Simulation summary

1. rhodium (No. 225), (13 11 -1) face, unreconstructed (110) vicinal: RPBE on rescaled PBEsol geometries (remark: not checked against measurements) work function 4.4 eV
2. aluminum arsenide(111) slab (No. 216), asymmetric Al/As-terminated (1×1) slab, 19.7 Å thick, cut across a 2.46 Å interlayer gap and relaxed: r²SCAN (remark: may depend on the slab's thickness) work function (on the side cut with Al outermost) 3.9 eV, work function (on the side cut with As outermost) 5.4 eV
3. aluminum nitride(10-14) slab (No. 186), wurtzite structure, 18.1 Å slab, relaxed in the 1×1 cell, cut between atomic planes 0.38 Å apart, with Al outermost on both sides: r²SCAN (remark: the clean faces are a reconstruction, which may need heat to form; may depend on the slab's thickness) work function (the lower of its 2 distinct values) 3.7 eV, work function (the higher of its 2 distinct values) 3.9 eV